the reaction (CH3)3CNH2* → CH3C(CH2)(CH3)NH2* + H* on Rh(111) precovered with 1.9 acac per nm², 1.57 nm² cell, acac: acetylacetonate by rev-vdW-DF2 (remark: this method missed its lab check on clean surfaces' barriers) → barrier height from the adsorbed reactant to the transition state 0.65 eV
reaction Ru(cymene)(chd)* → Ru(chd)* + cymene* on Ru(10-15) precovered with 5.9 NH per nm², 1.69 nm² cell, chd: 1,3-cyclohexadiene, cymene: p-cymene by optB88-vdW//rev-vdW-DF2 (remark: the same calculation in rev-vdW-DF2 missed its lab check on clean surfaces' barriers; the layer rearranges into a higher form than its reference, and a lower one may exist; an adsorbate's ring lies on the surface, and has nearly left its metal; an adsorbed state may be short-lived; the barrier may be far too high, as the path may not begin at the reactant's lowest pose; the search may have missed a lower arrangement of the layer) → barrier height from the adsorbed reactant to the transition state 1.05 eV
H2O2* → OOH* + H* on Ir(111) precovered with 1.9 hfac nm⁻², 1.61 nm² cell, hfac: hexafluoroacetylacetonate by RPBE//rev-vdW-DF2 (remark: an adsorbed state may be short-lived; the barrier may be far too high, as the path may not begin at the reactant's lowest pose; only an estimate, as no saddle converged; a reactant or product has no intact minimum; further bonds break past the saddle; the reactant is unbound in this method, so this means little) → barrier height from the adsorbed reactant to the transition state 0.54 eV
H loss from cyclo[CH2CH2CH2CH2CH2]* to the surface, giving cyclo[CH2CH2CH2CH2CH]* + H*, on Co/Si-terminated CoSi2(110) by rev-vdW-DF2 (remark: this method missed its lab check) → barrier height from the adsorbed reactant to the transition state 0.98 eV, energy of the activated complex relative to the reactant in the gas phase 0.46 eV
reaction Mo(CH2CHCH2)Cp(CO)2* → Mo(CH2CCH2)Cp(CO)2* + H* on Mo(321) precovered with 1.8 CH2CHCH2 per nm², surface cell area 1.67 nm² by r2SCAN+rVV10//rev-vdW-DF2 (remark: the same calculation in rev-vdW-DF2 missed its lab check on clean surfaces' barriers; the layer rearranges into a higher form than its reference, and a lower one may exist; an adsorbate's ring lies on the surface, and has nearly left its metal; the search may have missed a lower arrangement of the layer) → barrier height from the adsorbed reactant to the transition state 1.07 eV